{"compound": "CsRbKP", "space_group": "P-3m1", "method": "DFT-r2SCAN", "crystallographic density Dx [g/cm³]": 2.98, "energy above the lowest-energy combination of other phases [meV atom⁻¹]": 0, "cohesive energy Ec [eV atom⁻¹]": 1.74}